Simulation summary

A Ga atom (in CH4GaO; bonded to O and C, and to 2 O of the surface) of the adsorbed product of the step O-GaMe2* + H2O → O-GaMe(OH)* + CH4 (earlier: GaMe3 binds at O-H and loses Me as CH4) on hydroxylated wurtzite ZnO(0001), with 5.6 bridging OH per nm² (coverage 0.92 per nm²) was studied in r2SCAN+rVV10 (remark: the slab has an unscreened polarization field; the product may have lower forms), where its bond length Ga-O equals 1.91 Å, its bond length Ga-C equals 1.95 Å, its shortest bond length Ga-O (to the surface) equals 1.81 Å, its longest bond length Ga-O (to the surface) equals 1.95 Å and its height above the adsorbate-free surface's top heavy atom equals 1.3 Å.